1. missing O atom with H added, near the boundary of amorphous HfO2 on amorphous InGaZn4O7, depth in a-InGaZn4O7 = 2.7 Å, relative to interface 1: hybrid DFT (HSE06) (remark: one site in one model; includes a wider rearrangement of the stack; a lower structure may be missing; the passivant doesn't stay bonded at the defect; binding against interstitial H probably comes from the glass's unlike sites, not an attraction; not checked against measurements) E_bind (> 0 if bound) relative to interstitial H 5.8 Å into amorphous InGaZn4O7, EF at mid-gap (a-InGaZn4O7) 0.31 eV